{"formula": "La3Au2Sn4", "sg": "C2/m", "xc": "r²SCAN", "small-sphere absorption in water over the 400–700 nm range [μm²/μm³]": 14, "small-sphere absorption in water over the 700–1350 nm range [μm²/μm³]": 6.1}
{"formula": "TiTaAl6", "sg": "P4/mmm", "xc": "r²SCAN", "small-sphere absorption in water over the 400–700 nm range [μm²/μm³]": 7.2, "small-sphere absorption in water over the 700–1350 nm range [μm²/μm³]": 3.4}
{"formula": "YSc₂Al₂", "sg": "No. 63", "xc": "r²SCAN", "small-sphere absorption in water over the 400–700 nm range [μm²/μm³]": 14, "small-sphere absorption in water over the 700–1350 nm range [μm²/μm³]": 3.8}
{"formula": "MnPd₇Te₂", "sg": "No. 139", "xc": "r²SCAN", "small-sphere absorption in water over the 400–700 nm range [μm²/μm³]": 17, "small-sphere absorption in water over the 700–1350 nm range [μm²/μm³]": 4.2}
{"formula": "YAg2Al3", "sg": "P6/mmm", "xc": "r²SCAN", "small-sphere absorption in water over the 400–700 nm range [μm²/μm³]": 12, "small-sphere absorption in water over the 700–1350 nm range [μm²/μm³]": 4.2}
{"formula": "La₂Rh₃Ir₂B₄", "sg": "No. 69", "xc": "r²SCAN", "small-sphere absorption in water over the 400–700 nm range [μm²/μm³]": 15, "small-sphere absorption in water over the 700–1350 nm range [μm²/μm³]": 4.6}
{"formula": "Ni2RhZnC", "sg": "P4/mmm", "xc": "r²SCAN", "small-sphere absorption in water over the 400–700 nm range [μm²/μm³]": 20, "small-sphere absorption in water over the 700–1350 nm range [μm²/μm³]": 5.7}
{"formula": "MgTiZn₂", "sg": "No. 225", "xc": "r²SCAN", "small-sphere absorption in water over the 400–700 nm range [μm²/μm³]": 18, "small-sphere absorption in water over the 700–1350 nm range [μm²/μm³]": 7.1}
{"formula": "Ca₂Zn₂In", "sg": "No. 71", "xc": "r²SCAN", "small-sphere absorption in water over the 400–700 nm range [μm²/μm³]": 23, "small-sphere absorption in water over the 700–1350 nm range [μm²/μm³]": 4.9}
{"formula": "BaAu₆In₄", "sg": "No. 174", "xc": "r²SCAN", "small-sphere absorption in water over the 400–700 nm range [μm²/μm³]": 19, "small-sphere absorption in water over the 700–1350 nm range [μm²/μm³]": 3.1}
{"formula": "Zr5Sn3", "sg": "P63/mcm", "xc": "r²SCAN", "small-sphere absorption in water over the 400–700 nm range [μm²/μm³]": 16, "small-sphere absorption in water over the 700–1350 nm range [μm²/μm³]": 4.6}
{"formula": "MgAgGa", "sg": "No. 107", "xc": "r²SCAN", "small-sphere absorption in water over the 400–700 nm range [μm²/μm³]": 9.5, "small-sphere absorption in water over the 700–1350 nm range [μm²/μm³]": 2.7}
{"formula": "PaSnN", "sg": "P4/nmm", "xc": "r²SCAN", "small-sphere absorption in water over the 400–700 nm range [μm²/μm³]": 14, "small-sphere absorption in water over the 700–1350 nm range [μm²/μm³]": 4.6}
{"formula": "In₂BiTe", "sg": "No. 63", "xc": "r2SCAN+rVV10", "small-sphere absorption in water over the 400–700 nm range [μm²/μm³]": 13, "small-sphere absorption in water over the 700–1350 nm range [μm²/μm³]": 4.8}
{"formula": "CaCrCuAs2", "sg": "I-4m2", "xc": "r²SCAN", "small-sphere absorption in water over the 400–700 nm range [μm²/μm³]": 13, "small-sphere absorption in water over the 700–1350 nm range [μm²/μm³]": 10}
{"formula": "YSc₂S₄", "sg": "No. 63", "xc": "r²SCAN", "small-sphere absorption in water over the 400–700 nm range [μm²/μm³]": 2.6, "small-sphere absorption in water over the 700–1350 nm range [μm²/μm³]": 14}
{"formula": "ordered Zr₀.₅Ti₁.₅Ru", "sg": "No. 123", "xc": "r²SCAN", "small-sphere absorption in water over the 400–700 nm range [μm²/μm³]": 8.9, "small-sphere absorption in water over the 700–1350 nm range [μm²/μm³]": 3.5}
{"formula": "Y6ZnGa2", "sg": "Immm", "xc": "r²SCAN", "small-sphere absorption in water over the 400–700 nm range [μm²/μm³]": 22, "small-sphere absorption in water over the 700–1350 nm range [μm²/μm³]": 5.9}
{"formula": "Ag₂Au₂In", "sg": "No. 12", "xc": "r²SCAN", "small-sphere absorption in water over the 400–700 nm range [μm²/μm³]": 22, "small-sphere absorption in water over the 700–1350 nm range [μm²/μm³]": 1.8}
{"formula": "La6Ni2Al", "sg": "Immm", "xc": "r²SCAN", "small-sphere absorption in water over the 400–700 nm range [μm²/μm³]": 17, "small-sphere absorption in water over the 700–1350 nm range [μm²/μm³]": 4.4}
{"formula": "La₂Pd₄Pt₂Si", "sg": "No. 139", "xc": "r²SCAN", "small-sphere absorption in water over the 400–700 nm range [μm²/μm³]": 16, "small-sphere absorption in water over the 700–1350 nm range [μm²/μm³]": 5.5}
{"formula": "Mg₆SnBi₂", "sg": "No. 71", "xc": "r2SCAN+rVV10", "small-sphere absorption in water over the 400–700 nm range [μm²/μm³]": 11, "small-sphere absorption in water over the 700–1350 nm range [μm²/μm³]": 6.9}
{"formula": "Y₂IrGe₂", "sg": "No. 127", "xc": "r²SCAN", "small-sphere absorption in water over the 400–700 nm range [μm²/μm³]": 12, "small-sphere absorption in water over the 700–1350 nm range [μm²/μm³]": 6.1}
{"formula": "Sc₄ZnSnN₂", "sg": "No. 187", "xc": "r²SCAN", "small-sphere absorption in water over the 400–700 nm range [μm²/μm³]": 23, "small-sphere absorption in water over the 700–1350 nm range [μm²/μm³]": 5.8}
{"formula": "La₄PdGe₂", "sg": "No. 122", "xc": "r²SCAN", "small-sphere absorption in water over the 400–700 nm range [μm²/μm³]": 16, "small-sphere absorption in water over the 700–1350 nm range [μm²/μm³]": 4.7}
{"formula": "Rh3Zn2Si", "sg": "Cmmm", "xc": "r²SCAN", "small-sphere absorption in water over the 400–700 nm range [μm²/μm³]": 15, "small-sphere absorption in water over the 700–1350 nm range [μm²/μm³]": 6.7}
{"formula": "CaRh₃GeSi", "sg": "No. 187", "xc": "r²SCAN", "small-sphere absorption in water over the 400–700 nm range [μm²/μm³]": 23, "small-sphere absorption in water over the 700–1350 nm range [μm²/μm³]": 3.6}
{"formula": "CrMnFe₂", "sg": "No. 216", "xc": "r²SCAN", "small-sphere absorption in water over the 400–700 nm range [μm²/μm³]": 11, "small-sphere absorption in water over the 700–1350 nm range [μm²/μm³]": 3.5}
{"formula": "Rh₂InSn", "sg": "No. 139", "xc": "r²SCAN", "small-sphere absorption in water over the 400–700 nm range [μm²/μm³]": 18, "small-sphere absorption in water over the 700–1350 nm range [μm²/μm³]": 7.3}
{"formula": "Hf₂Zn₂Al", "sg": "No. 65", "xc": "r²SCAN", "small-sphere absorption in water over the 400–700 nm range [μm²/μm³]": 15, "small-sphere absorption in water over the 700–1350 nm range [μm²/μm³]": 5.2}
{"formula": "Sc6Sb2As3Te", "sg": "C2/m", "xc": "r²SCAN", "small-sphere absorption in water over the 400–700 nm range [μm²/μm³]": 11, "small-sphere absorption in water over the 700–1350 nm range [μm²/μm³]": 5.3}
{"formula": "V₄Mn₅Al", "sg": "No. 123", "xc": "r²SCAN", "small-sphere absorption in water over the 400–700 nm range [μm²/μm³]": 11, "small-sphere absorption in water over the 700–1350 nm range [μm²/μm³]": 5.6}